Simulation summary

formula, space group, theory, "electrons per atom (filled shells, Pu 5f)", "band centre from the valence band top (filled shells, Pu 5f) [eV]", "electrons per atom (filled shells, N 2p)", "band centre from the valence band top (filled shells, N 2p) [eV]"
Ca3ThPu2N6, "C2/m, no. 12", r²SCAN, 4.9, -1.48, 4.2, -2.45